Q: What does MACE-MPA-0 (machine-learned potential) give for Al6Mn3VNb2 (Imm2)?
A: The transverse elastic wave velocity in the polycrystal is 2.761 km/s and the Debye temperature derived from elastic moduli is 386.5 K.

Task: estimate the hybrid DFT (HSE06) result for Na2YScS4 (P2/m).
Answer: transverse elastic wave velocity in the polycrystal 3.380 km/s and Debye temperature derived from elastic moduli 401.2 K

Q: What does PET-OMat-S (machine-learned potential) give for ordered Ta2.5Nb0.5C2 (P4/m)?
A: The transverse elastic wave velocity in the polycrystal is 2.781 km/s and the Debye temperature derived from elastic moduli is 402.2 K.

Q: What does SevenNet-l3i5 (machine-learned potential) give for NiPd3Ag (C2/c)?
A: The transverse elastic wave velocity in the polycrystal is 2.105 km/s and the Debye temperature derived from elastic moduli is 286.1 K.

Q: What does DFT-PBEsol give for HgCd3SSeTe2 (Amm2)?
A: The transverse elastic wave velocity in the polycrystal is 1.490 km/s and the Debye temperature derived from elastic moduli is 160.4 K.

Task: estimate the DFT-PBEsol result for LuRhPtAu (Pmmm).
Answer: transverse elastic wave velocity in the polycrystal 2.214 km/s and Debye temperature derived from elastic moduli 289.4 K

Q: What does DFT-PBEsol give for Al2Ga3InSb6 (Pmm2)?
A: The transverse elastic wave velocity in the polycrystal is 2.340 km/s and the Debye temperature derived from elastic moduli is 250.0 K.

Task: estimate the CAM-B3LYP result for Lu3K3Se2S4 (C2/m).
Answer: transverse elastic wave velocity in the polycrystal 2.380 km/s and Debye temperature derived from elastic moduli 263.2 K

Task: estimate the DFT (r2SCAN) result for GaPSSe3 (P1).
Answer: transverse elastic wave velocity in the polycrystal 2.021 km/s and Debye temperature derived from elastic moduli 225.2 K

Task: estimate the SevenNet-0 (machine-learned potential) result for MgZn3Si4O12 (C2).
Answer: transverse elastic wave velocity in the polycrystal 3.154 km/s and Debye temperature derived from elastic moduli 435.1 K

Task: estimate the PET-OMAD-S (machine-learned potential) result for HgZn2CdSe3Te (Cm).
Answer: transverse elastic wave velocity in the polycrystal 1.721 km/s and Debye temperature derived from elastic moduli 192.5 K

Task: estimate the DFT (LDA) result for Mn2SnTe4 (Cmmm) (remark: not the ground state).
Answer: transverse elastic wave velocity in the polycrystal 1.999 km/s and Debye temperature derived from elastic moduli 224.8 K

Q: What does DFT-PBEsol give for Sr2Ca2Zn2Bi3As (Cm)?
A: The transverse elastic wave velocity in the polycrystal is 2.002 km/s and the Debye temperature derived from elastic moduli is 215.8 K.

Task: estimate the PET-OMat-S (machine-learned potential) result for Ca10MgCd (I4/mmm).
Answer: transverse elastic wave velocity in the polycrystal 2.250 km/s and Debye temperature derived from elastic moduli 221.8 K

Task: estimate the Stillinger-Weber (force field) result for Zn2Cd2STeSe2 (Amm2).
Answer: transverse elastic wave velocity in the polycrystal 2.417 km/s and Debye temperature derived from elastic moduli 271.5 K

Task: estimate the DFT (r2SCAN) result for Mn3CrTa2 (R-3m) (remark: doubtful).
Answer: transverse elastic wave velocity in the polycrystal 3.228 km/s and Debye temperature derived from elastic moduli 441.9 K

Q: What does DFT-PBEsol give for Cs2KRbAu2P2 (Pm)?
A: The transverse elastic wave velocity in the polycrystal is 1.119 km/s and the Debye temperature derived from elastic moduli is 118.8 K.

Task: estimate the DFT-PBEsol result for ScRuCo2C (P4/mmm).
Answer: transverse elastic wave velocity in the polycrystal 3.984 km/s and Debye temperature derived from elastic moduli 584.8 K

Task: estimate the PET-OMat-S (machine-learned potential) result for ordered Mo0.5W0.5V4 (P-1).
Answer: transverse elastic wave velocity in the polycrystal 1.830 km/s and Debye temperature derived from elastic moduli 257.4 K

Task: estimate the DFT-PBEsol result for ordered InP0.6As0.4 (Imm2).
Answer: transverse elastic wave velocity in the polycrystal 2.419 km/s and Debye temperature derived from elastic moduli 269.6 K

Q: What does optPBE-vdW give for Li4Rb2KCsTe4 (I4mm)?
A: The transverse elastic wave velocity in the polycrystal is 1.671 km/s and the Debye temperature derived from elastic moduli is 172.6 K.

Task: estimate the MACE-MPA-0 (machine-learned potential) result for CoRh2Ni3Zn6 (Immm).
Answer: transverse elastic wave velocity in the polycrystal 2.362 km/s and Debye temperature derived from elastic moduli 338.4 K

Q: What does DFT-PBEsol give for PbCaS2 (C2/m)?
A: The transverse elastic wave velocity in the polycrystal is 2.550 km/s and the Debye temperature derived from elastic moduli is 291.6 K.

Task: estimate the DFT-PBEsol result for Al4BP5 (I-4m2).
Answer: transverse elastic wave velocity in the polycrystal 4.597 km/s and Debye temperature derived from elastic moduli 575.6 K